DFT results

At the r2SCAN-D4/SMD//B3LYP-D4 level, the reaction Si(OSiH3)(OH)2-OSiH3 + HF + CH3COOH (aq, Si-O cleavage, SiO2 cluster model) (extra explicit H2O: 3, etchant: 1 mol/L, preassociated, mechanism: associative) (remark: this method missed its lab check; the change with temperature is unreliable) shows a log10 of the Eyring rate per bond in s⁻¹ (80 °C, 1 mol/L of preassociated etchant) of 4.2.
According to LC-ωPBE-D3(BJ)/SMD//B3LYP-D4, aqueous Si-O bond rupture in the SiF3-OSi(NH2)3 cluster model of Si oxynitride with HF and H3O⁺ as co-reactants (extra explicit H2O: 3, etchant: 1 mol/L, preassociated, mechanism: associative) (remark: this method missed its lab check; the change with temperature is unreliable) has a log10 of the Eyring rate per bond in s⁻¹ (80 °C, 1 mol/L of preassociated etchant) of 6.6.
According to PBE0-D3(BJ)/SMD//B3LYP-D4, the aqueous cleavage of the Si-O bond of Si(OH)F2-OSiH3 (a cluster model of SiO2) by water (3 further explicit waters, in pure water, associative path) (remark: this method missed its lab check; the change with temperature is unreliable) has a log10 of the Eyring rate per bond in s⁻¹ (80 °C, in pure water) of 5.0 and a log10 of the Eyring rate per bond in s⁻¹ (160 °C, in pure water) of 4.9.
At the PBE0-D3(BJ)/SMD//B3LYP-D4 level, the aqueous cleavage of the Ge-Si bond of Ge(SiH3)(OH)2-SiH3 (a cluster model of SiGe) by H3PO4 (3 further explicit waters, etchant at 1 mol/L, direct path with no adduct) (remark: this method missed its lab check; the change with temperature is unreliable; ωB97M-V's barriers for Ge and SiGe are far above those from measured etch rates) shows a log10 of the Eyring rate per bond in s⁻¹ (80 °C, 1 mol/L of etchant) of -11.1 and a log10 of the Eyring rate per bond in s⁻¹ (160 °C, 1 mol/L of etchant) of -8.8.
According to PBE0-D3(BJ)/SMD//B3LYP-D4, the aqueous cleavage of the Ga-O bond of Ga(OH)2(H2O)-OSn(OH)3 (a cluster model of an oxide of In, Ga, Zn or Sn, such as IGZO or ITO) by HF2⁻ (extra explicit waters: 3, etchant: 1 M, path: new group binds to the metal first) (remark: this method missed its lab check; the change with temperature is unreliable; the metal has fewer neighbors than in many solids, so may react far more easily than its film; the metal may hold too few waters; ωB97M-V's barriers on metals are below measured ones; forms with a further bridge, which can be much lower, were left out) has a log10 of the Eyring rate per bond in s⁻¹ (80 °C, 1 mol/L of etchant) of 10.3.
According to r2SCAN-D4/SMD//B3LYP-D4, the aqueous cleavage of the Si-O bond of Si(CH3)3-OSi(OH)3 (a cluster model of a silylated oxide or low-k film) by water (helped by NH3) (3 further explicit waters, etchant at 1 mol/L, direct path with no adduct) (remark: this method missed its lab check; the change with temperature is unreliable) has a log10 of the Eyring rate per bond in s⁻¹ (80 °C, 1 mol/L of etchant) of -1.0.
According to PBE0-D3(BJ)/SMD//B3LYP-D4, the attack of aqueous HF on Si(GeH3)3–H (molecular model of SiGe) with Si–H bond rupture (3 extra explicit H2O, [etchant] = 1 M, associative pathway) (remark: this method missed its lab check; the change with temperature is unreliable) has a log10 of the Eyring rate per bond in s⁻¹ (80 °C, 1 mol/L of etchant) of -1.1.
According to ωB97M-V/C-PCM//B3LYP-D4, the aqueous cleavage of the Si-O bond of SiF-O at a corner of the cage Si4O6, whose other corners bear H (a cluster model of SiO2) by HF (3 extra explicit H2O, [etchant] = 1 M, associative pathway) (remark: this method missed its lab check; the change with temperature is unreliable) has a log10 of the Eyring rate per bond in s⁻¹ (80 °C, 1 mol/L of etchant) of 5.1.
According to DLPNO-CCSD(T)/CBS//B3LYP-D4 plus ωB97M-V/SMD solvation, the aqueous cleavage of the Si-F bond of Si(OSiH3)3-F (a cluster model of fluorinated SiO2) by OH⁻ (3 extra explicit H2O, [etchant] = 1 M, associative pathway) (remark: this method missed its lab check; the change with temperature is unreliable; rough, as its top isn't a saddle) has a log10 of the Eyring rate per bond in s⁻¹ (80 °C, 1 mol/L of etchant) of 3.9.
According to PBE0-D3(BJ)/SMD//B3LYP-D4, Si-Si bond cleavage in SiH2(OH)-SiH3 (a cluster model of silicon) by F⁻ in aqueous solution (3 extra explicit H2O, [etchant] = 1 M, associative pathway) (remark: this method missed its lab check; the change with temperature is unreliable) has a log10 of the Eyring rate per bond in s⁻¹ (80 °C, 1 mol/L of etchant) of 3.6.
At the r2SCAN-D4/SMD//B3LYP-D4 level, wet-chemical oxidation by aqueous HO2⁻ of the Si-H bond in Si(OH)F2-H (extra explicit H2O: 3, etchant: 1 mol/L, reaction type: multistep oxidation) (remark: this method missed its lab check; the change with temperature is unreliable) shows a log10 of the Eyring rate per bond in s⁻¹ (80 °C, 1 mol/L of etchant) of 3.2.
At the DLPNO-CCSD(T)/CBS//B3LYP-D4 plus ωB97M-V/SMD solvation level, the H3O⁺-promoted hydrolysis of the Si–N bond of the Si3N4 model cluster Si(NH2)2(OH)-NH2 in water (3 extra explicit H2O, [etchant] = 1 M, associative pathway) (remark: this method missed its lab check; the change with temperature is unreliable; ωB97M-V's Si-N barriers are far below those from measured etch rates) shows a log10 of the Eyring rate per bond in s⁻¹ (80 °C, 1 mol/L of etchant) of 7.5 and a log10 of the Eyring rate per bond in s⁻¹ (160 °C, 1 mol/L of etchant) of 8.7.